Computed values

* In3IrMg3Pd2 (P-62m): r²SCAN L* value 81, colour parameter a* 3, yellowness (b*) 9, C* value in CIELAB color space 10
* Sc2RhAl3 (P63/mmc): r²SCAN rigidity modulus 86.6 GPa, elastic modulus 209 GPa, Poisson's ratio ν 0.21, mass per unit volume 4.42 g/cm³, hydrostatic bulk modulus 119 GPa, universal anisotropy index (5G_V/GR + KV/KR − 6) 0.07
* Cl6InPdRb (P312): r2SCAN+rVV10 nearest-neighbour bond length d(Pd–Cl) 2.52 Å, nearest-neighbour bond length d(In–Cl) 2.53 Å, nearest-neighbour bond length d(Rb–Cl) 3.23 Å
* RbK2TcO4 (I-42m): HSE calculated minimum direct band gap 2.42 eV, calculated Eg (with SOC) 2.08 eV